crystal & symmetry & system & theory & remark & result \\
\hline
monoclinic hafnium oxide & P2₁/c & N–Zr complex (Nᵢ–Zr_Hf), charge -1, on the O site with 3 Hf at 2.04 to 2.14 Å, atom: N with 1 O at 1.51 Å, 2 Hf at 2.11 to 2.20 Å and 1 Zr at 2.22 Å, part of the defect & PBEsol ΔSCF on r²SCAN geometries & such values missed their lab check & core-level N 1s binding-energy shift (relative to N on O's site at charge -1) 2.04 eV \\
dissociation of adsorbed CH₂CHC into CHCHC* and H* on Al-terminated Ni₂Al₃(10-11) & - & - & r²SCAN+rVV10//rev-vdW-DF2 & not checked against measurements & reaction energy (each species adsorbed separately) 0.02 eV \\
(0001) plane of low quartz (α-SiO₂) with a silanol number of 9.7 OH/nm² (all geminal) & - & ordered monolayer of the aminosilane C15H36N2Si (O-H* + R-SiMe2(NMe2) → O-SiMe2R* + HNMe2, R = 11-aminoundecyl), molecules packed at 1.95 per nm², 2 to a cell & optB88-vdW on rev-vdW-DF2 geometries & this kind of calculation missed its lab check; such changes were mostly too negative & change in work function on coating (the step in the vacuum level, with no band bending) -0.86 eV \\
clean β-Si₃N₄(0001) surface & - & N atom (in C6H18N3Si; bonded to 2 C and Si, and to Si of the surface; N-C 1.49 to 1.50 Å, N-Si 2.02 Å, N-surface Si 1.81 Å) of reacted SiH(NMe2)3 (split into C6H18N3Si (on N and Si) and H (on N)), adsorption density 0.67 nm⁻² & HSE06 ΔSCF on r²SCAN+rVV10 geometries & its lab check passed, but had no case like this; the surface is metastable, as it has a lower form; other products may be lower & core-level N 1s binding energy (from the vacuum level of the adsorbate-free surface, calibrated to one measured line) 405.64 eV; core-level N 1s binding-energy shift (relative to the substrate's own line) 2.99 eV \\